{"formula": "EuCu₂", "sg": "Imma", "xc": "r2SCAN", "single-crystal elastic constant C44 [GPa]": 28.7, "single-crystal elastic constant C55 [GPa]": 36.6, "single-crystal elastic constant C66 [GPa]": 22.2}
{"formula": "MgFeV(P₂O₇)₂", "sg": "P1", "xc": "r²SCAN+U", "single-crystal elastic constant C45 [GPa]": 8.0, "single-crystal elastic constant C46 [GPa]": 0.4, "single-crystal elastic constant C56 [GPa]": -2.8}
{"formula": "ordered AgTe₀.₅S₁.₅", "sg": "Cc", "xc": "r2SCAN", "single-crystal elastic constant C44 [GPa]": 11.8, "single-crystal elastic constant C55 [GPa]": 9.3, "single-crystal elastic constant C66 [GPa]": 16.1, "single-crystal elastic constant C15 [GPa]": -2.2, "single-crystal elastic constant C25 [GPa]": 5.4, "single-crystal elastic constant C35 [GPa]": 9.4}
{"formula": "Sr₂Fe₂Ge₂C", "sg": "C2/m", "xc": "r2SCAN", "single-crystal elastic constant C44 [GPa]": 39.9, "single-crystal elastic constant C55 [GPa]": 29.8, "single-crystal elastic constant C66 [GPa]": 41.6, "single-crystal elastic constant C15 [GPa]": -10.0, "single-crystal elastic constant C25 [GPa]": 11.5, "single-crystal elastic constant C35 [GPa]": -24.6}